DFT results

Formula & Space group & Case & Functional & Remark & Result \\
\hline
reaction Ti(N(CH3)2)4(g) + 7 AlH3(N(CH3)3)(g) → Al3Ti(s) + 4 AlH2(N(CH3)2)(g) + 7 N(CH3)3(g) + 13/2 H2(g) & - & - & rev-vdW-DF2 & this method missed its lab check, putting depositions too far uphill & electronic contribution to the reaction energy 2.21 eV; reaction free energy ΔG(T = 200 °C, p$_i$ = 1 bar for each gas) -4.01 eV; reaction free energy ΔG(T = 300 °C, p$_i$ = 1 bar for each gas) -5.20 eV; reaction free energy ΔG(T = 400 °C, p$_i$ = 1 bar for each gas) -6.39 eV \\
an N dangling bond (backed by two Si and one Ga) near the interface of Si3N4 on the polar faces of Al0.25Ga0.75N & - & 1.4 Å into the amorphous Si3N4 from interface 1, the metal face, (0001), of Al0.25Ga0.75N against Si3N4, total charge 0, reaction: N-H + H′2 → N-H′ + HH′ & RPBE & one path at one site in one model; more than one step, with one saddle converged; not checked against measurements & E$_{TS}$ − [E(neutral passivated site) + E(H$_2$, gas)] 2.43 eV \\
an extra Zr atom in amorphous Ta75Si25 & - & relaxed from the largest voids, mean over sites & r²SCAN & this method missed its lab check; a learned potential made the glass; other atoms move most in some hops; single hops understate the barrier to diffusion & minimum single-hop barrier 2.52 eV; saddle-point energy of the lowest-barrier hop relative to bulk Zr 4.15 eV \\
Co & P6$_3$/mmc, #194 & decohesion at a (0001) layer of interstitial boron atoms, boron sheet concentration 4.78/nm², equivalent to 1 in every 4 primitive planar cells, neutral supercell, split at an interlayer distance of 1.98 Å and then relaxed, B on the exposed face & PBEsol & - & electron work function (of the face with B) 4.7 eV \\
amorphous In-Ga oxide (In:Ga = 1:2) & - & In atom (bonded to 5 O; 2.50 Å from the defect) at interstitial H (charge -1; as H on metal; nearest metals Ga at 1.6 Å, In at 2.5 Å, Ga at 2.7 Å, Ga at 2.8 Å and In at 3.5 Å) & HSE06 on r²SCAN geometries & such values missed their lab check, which had only other elements; a learned potential made the glass; usually not the lowest form at this charge; includes a lasting rearrangement of the glass & ¹¹⁵In quadrupole coupling C_Q (eQV_zz/h) 274 MHz \\
amorphous Y2Si2O7 & - & one triplet O2 molecule & transition-state theory on r²SCAN on r²SCAN+rVV10 geometries & not checked against measurements; a learned potential made the glass; the search can miss sites where the gas takes an electron or reacts; uncertain by an order of magnitude or more; a real film may be far more permeable; in some cells a lower path may be missing, or what the saddle joins is unconfirmed, or the barrier is only a lower bound for its path, or the gas is partly an ion, which semilocal DFT favours, or some of the gas's spin passes to the glass, or one of the path's saddles is unconfirmed, so the barrier may be too low, or the top is approximate, as no saddle converged & decadic logarithm of the gas permeability coefficient in mol/(m s Pa), low-concentration limit, 25 °C, median of 5 model cells -67.3; decadic logarithm of the gas permeability coefficient in mol/(m s Pa), low-concentration limit, 200 °C, median of 5 model cells -48.2; decadic logarithm of the gas permeability coefficient in mol/(m s Pa), low-concentration limit, 400 °C, median of 5 model cells -38.5; decadic logarithm of the gas permeability coefficient in mol/(m s Pa), low-concentration limit, 900 °C, median of 5 model cells -28.5 \\
Pca2_1 ZrO$_2$ (100) slab in vacuum (6 cation layers) & - & polar along c, each face carrying 1 HF per 26 Å² surface cell & HSE06 on r²SCAN+rVV10 geometries & not checked against measurements; the bare film is only metastable & total-energy change on adsorption per HF added to the pristine slab (negative if stabilizing) -2.120 eV \\
structurally rearranged amorphous SiO$_2$ carrying free OH groups after adsorbing 0.7 HF molecules per square nanometer & - & lateral cell area of 1.45 nm² & r²SCAN+rVV10 & a rebuilt layer, which a real surface needn't reach; from a provisional projection; one patch of a glass that a learned potential made & initial-state average ICOHP of the back bonds to O left unbroken, for surface Si that gains 1 added F neighbors -9.02 eV; mean ICOHP of the intact Si–O back bonds after modification, for surface Si bonded to 1 added F -8.97 eV \\
subsurface N_i below the stepped Ru(10-15) surface & - & adsorbate density 4.9 N nm⁻² (5/cell), lowest-energy subsurface position of the weakest-bound atom for depths down to 2.15 Å, remaining adsorbates on the surface & RPBE on rescaled rev-vdW-DF2 geometries & the same calculation in rev-vdW-DF2 missed its lab check on pure metals & energy relative to adsorbed N 1.28 eV \\
monoclinic HfO$_2$ & P2$_1$/c, #14 & sulfur–tungsten complex ($\mathrm{S_{O}}$–$\mathrm{W_{Hf}}$), charge +1, spin 1/2, on the O site with 4 Hf at a mean 2.20 Å, about C1 symmetry, nucleus: O with 1 W at 1.95 Å and 2 Hf at 2.10 Å, 1.95 Å from the atom with the most spin & r²SCAN on HSE06 geometries & - & spin density integrated over the atom's Voronoi cell 0.035 electrons \\
an O vacancy with 2 N in place of 2 O beside it near the interface of amorphous Al2O3 on amorphous SiO2 & - & 0.6 Å into the amorphous Al2O3 from interface 1 & r²SCAN & one site in one model; the glass itself may hold the carrier; involves a charge at which two N have bonded as N2 or its anion; the defect moves or rebonds away from this site; includes a wider rearrangement of the stack; an unsure charge correction; the same calculation in HSE06 missed its lab check & (+3/0) charge transition level above the VBM of amorphous Al$_2$O$_3$ 0.80 eV \\
InGaZnO$_4$ & P2/m, #10 & silicon–vacancy complex ($\mathrm{Si_{Ga}}$–$\mathrm{V_{In}}$), ordered cation arrangement, at the In site with 6 O nearest neighbours, mean distance 2.19 Å, net magnetization 2 μB in charge state +2 and 1 μB in charge state +1 & r²SCAN & the same atoms are lower as another defect; one vibration describes it poorly; such values missed their lab check & effective phonon energy ħΩ in charge state +2, along the +2/+1 configuration coordinate 39 meV; Huang–Rhys factor in charge state +1, starting from the geometry of charge state +2 31; effective phonon energy ħΩ in charge state +1, along the +2/+1 configuration coordinate 48 meV \\
third transition state (TS3) on the pathway in which NH$_2$O⁻ attacks SiH$_2$(OH)-GeH$_3$ (a cluster representing SiGe) in water and cleaves its Si–Ge bond & - & 3 further explicit waters, etchant at 1 mol/L, associative path; at this point: H transfer & B3LYP-D4/C-PCM & - & silicon–germanium separation along the bond to the leaving group 4.106 Å; unsigned wavenumber of the imaginary mode 1365 1/cm \\
β-ZrF4(100) & - & reaction Zr(PEt3)* + 4 F* → Zr vacancy + ZrF4(PEt3)(g) at a top Zr atom (originally bonded to 6 F), 1.54 nm² cell & ωB97M-V//r²SCAN+rVV10 & not checked against measurements & E$_{des}$ of the etch product 4.39 eV \\
Si$_2$Cl$_6$ adsorbed on a Co/Si-terminated CoSi(100) slab already carrying 2.6 Me-amd per nm² & - & 1.56 nm² cell, Me-amd: N,N'-dimethylacetamidinate & optB88-vdW//rev-vdW-DF2 & the same calculation in rev-vdW-DF2 missed its lab check on clean surfaces; an adsorbed state may be short-lived; the clean surface's cell may differ in width & ΔE$_{ads}$ relative to the clean surface (positive = weaker adsorption) 0.28 eV \\
hydrogenated amorphous silicon (a-Si:H) containing 10% hydrogen (H$_{12}$Si$_{108}$ supercell) & - & reaction Si-Si + H2S → Si-SH + H-Si of one molecule with one Si-Si bond, at one 2.35 Å bond picked for a low transition state, with the attacked Si bonded to 4 Si, and the leaving Si to 4 Si at angles of 99°, 104° and 119° to the bond, with the molecule beside it, before it reacts & r²SCAN+rVV10 & a learned potential made the glass & attacked-Si Bader charge 0.03 e; q$_{Bader}$(leaving Si) 0.07 e; partial charge (Bader) on the molecule's S -0.07 e; atoms-in-molecules (AIM) net charge of the transferred hydrogen 0.04 e \\
amorphous mixed oxide of indium, gallium and zinc in the atomic proportions 3:1:2 & - & O atom (neighbours Ga at 1.81 Å (which has 4 O), In at 2.07 Å (6 O), In at 2.14 Å (6 O)), quenched structure 6, no defects, broadening of 1 eV, energy axis shifted so the ZnO peak matches experiment & r²SCAN with a full core hole & not checked against measurements; a learned potential made the glass & absolute height of the 1st of 3 peaks in the oxygen K-edge absorption spectrum 0.80 Mb; O K-edge absorption cross section at the 2nd of 3 peaks 0.99 Mb; absolute height of the 3rd of 3 oxygen K-edge absorption peaks 0.78 Mb \\
Ni-for-N substitution at one site 2.1 Å below the TiN(100) surface & - & - & rev-vdW-DF2 & this method missed its lab check on pure metals & substitution energy (Ni taken from ferromagnetic solid Ni, N returned to gaseous NH3 minus 3/2 H2) 4.60 eV; energy change on moving the impurity to this site from an equivalent site 4.3 Å below the surface 0.05 eV \\
As$_2$Se$_3$ glass & - & reaction As-Se + H2 → As-H + H-Se of one molecule with one As-Se bond, 3-bond average, typical sites & r²SCAN+rVV10 & this method missed its lab check on reaction energies; a learned potential made the glass; many such bonds gave no path; at some sites the attacked bond doesn't fully break & energy of the product minus that of the free molecule plus the empty glass 0.61 eV \\
antipolar orthorhombic (Pbca) Hf$_{0.5}$Zr$_{0.5}$O$_2$ doped with 6.25 cat.% Sn & - & lattice-matched to the polar phase's (001) plane under 0% biaxial strain, own minimum-energy orientation, cation disorder from a single Hf$_{15}$Zr$_{15}$Sn$_2$O$_{64}$ SQS & r²SCAN & not checked against measurements & total energy relative to the ferroelectric orthorhombic (Pca2_1) film -8.5 meV per formula unit \\
Al$_3$Ir & P6$_3$/mmc, #194 & free-standing (0001) slab, 0.39 nm thick,, atomic layers: 3, termination: Al on Al/Ir (both surfaces), as-cut outer layer spacing: 1.32 Å, temperature: 300 K, current direction: [1-100] & RPBE on rescaled r²SCAN geometries & not checked against measurements; very sensitive to the Fermi level; run without spin, though it may be magnetic & Sharvin conductance per unit width 3.51 G₀/nm; area-specific ballistic conductance G$_{bal}$/A 0.694 ×10¹⁵ S/m²; ballistic conductance per unit area relative to bulk 2.72; σ/σ$_{bulk}$ (same constant τ) 1.35 \\
amorphous mixed oxide of indium, gallium and zinc in the atomic proportions 2:3:1 & - & Zn atom (bonded to 4 O; 3.82 Å from the defect) at an O vacancy (charge 0; the missing O was bonded to 2 Ga and 1 Zn; nearest metals Ga at 1.6 Å, Ga at 1.7 Å, Zn at 2.7 Å, Ga at 3.4 Å and Zn at 3.5 Å) & r²SCAN & not checked against measurements; a learned potential made the glass; with the core hole its sign may differ & initial-state ΔBE(Zn 1s) vs. the Zn mean in the defect-free film 0.06 eV; ΔE$_B$(Zn 1s, initial state) with respect to the same site in the defect-free cell 0.08 eV \\
wurtzite GaN & - & calcium–scandium complex ($\mathrm{Ca_{Ga}}$–$\mathrm{Sc_{Ga}}$), charge 0, spin 1/2, about C1 symmetry, nucleus: Ca with 4 N at 2.19 to 2.25 Å, part of the defect, 2.25 Å from the atom with the most spin & PBEsol on HSE06 geometries & - & eQV_zz/h for ⁴³Ca -1.47 MHz; spin density integrated over the atom's Voronoi cell 0.032 electrons \\
WO$_3$ glass & - & reaction W-O + NH3 → W-NH2 + H-O of one molecule with one W-O bond, TS for attack on W with 5 O ligands, at one bond of length 1.94 Å selected for a low transition state, leaving O attached to 2 W at 105° relative to the bond & r²SCAN+rVV10 & a learned potential made the glass; other bonds change too; its cells are open ones, with large voids & attacked-W Bader charge 2.97 e; q$_{Bader}$(leaving O) -1.06 e; partial charge (Bader) on the molecule's N -1.34 e; atoms-in-molecules (AIM) net charge of the transferred hydrogen 0.60 e \\
a-In-Zn-O (cation ratio In:Zn = 1:2) & - & Zn atom (bonded to 4 O; 2.02 Å from the defect) at an O vacancy (charge +2; the missing O was bonded to 4 Zn; nearest metals Zn at 2.0 Å, Zn at 2.4 Å, Zn at 2.8 Å, Zn at 2.8 Å and Zn at 3.1 Å) & LAK on r²SCAN geometries & such values missed their lab check; a learned potential made the glass; includes a lasting rearrangement of the glass & ⁶⁷Zn quadrupole coupling constant (C_Q) 29.8 MHz \\
Langmuir–Hinshelwood step Ir(acac)3* + H* → Ir(acac)2* + Hacac* over Ir(100) & - & Hacac: acetylacetone (enol), acac: acetylacetonate & optB88-vdW//rev-vdW-DF2 & the same calculation in rev-vdW-DF2 missed its lab check; only an estimate, as no saddle converged & E$_{TS}$ − E$_{IS}$, with the reactants adsorbed separately as the initial state 2.27 eV \\
interstitial H near the a-La$_2$O$_3$/a-SiO$_2$ interface & - & d = 1.8 Å from interface 2 into a-La$_2$O$_3$, bonding: 1 O (q = +1), 3 La (q = -1) & HISS & one site in one model; includes a wider rearrangement of the stack; not converged with the cell's size; the same calculation in HSE06 missed its lab check & (+1/-1) charge transition level above the VBM of amorphous La$_2$O$_3$ 3.45 eV \\
hydroxylated rutile SnO$_2$ (110) surface with terminal and bridging OH densities of 4.7 and 4.7 nm⁻² respectively & - & reaction O-Ga(NMe2)2* + H2O → O-Ga(NMe2)(OH)* + HNMe2 (co-reactant's ligand exchange; following O-H* + Ga(NMe2)3 → O-Ga(NMe2)2* + HNMe2; the grafted Ga is bonded to one O and one OH of the surface), 1.29 nm² slab cell & r²SCAN+rVV10 & a structure isn't fully relaxed; charge probably enters the slab's conduction band, so it's sensitive to the k-mesh and method; other bonds change too; sensitive to the slab's thickness; the reference surface relaxed to a lower form; the starting surface has a lower form; the surface rearranged as it relaxed & ZPE shift of the initial-state adsorption energy (before reaction) 0.04 eV \\
gas-phase dissociative electron attachment e⁻ + Ti(NHtBu)(OMe)3 → Ti(OMe)3⁻ + NHtBu & - & - & B2GP-PLYP-D3(BJ)//ωB97X-D3(BJ) & not checked against measurements & 0 K thermochemical limit for the reaction 3.46 eV \\
amorphous InGaZnO$_4$ with an amorphous Al$_2$O$_3$ overlayer & - & Ga atom (bonded to 1 N at 1.78 Å and 2 O at 1.78 to 1.79 Å; bonded to the added N; 0.8 Å into the amorphous InGaZnO4 from the interface) at an O vacancy with 2 N in place of 2 O beside it (charge 0; 0.6 Å into the amorphous InGaZnO4 from the interface) in a stack & HSE06 ΔSCF & atoms' shifts narrowly missed their lab check; one small model of the interface; includes a wider rearrangement of the stack & Ga 2p binding energy shift relative to the average inside the defect-free amorphous InGaZnO$_4$ 0.14 eV \\
Al$_2$SbAs & P-4m2, #115 & cobalt atom occupying an aluminum lattice site, alloy with ordered site occupancies & r²SCAN+rVV10 & - & shortest Co–As bond length, q = 0 2.39 Å; Co dopant offset from the lattice site at q = 0 0.07 Å; shortest Co–As bond length, q = -1 2.41 Å; Co dopant offset from the lattice site at q = -1 0.04 Å \\
sphalerite-structure GaN:(Be,Ge) with 4.17 at.% Be and 4.17 at.% Ge relative to all cations & - & zero pressure, one Ga$_{44}$Be$_2$Ge$_2$N$_{48}$ SQS & HSE06 on r²SCAN+rVV10 geometries & not checked against measurements & ΔE relative to wurtzite 24.1 meV per formula unit \\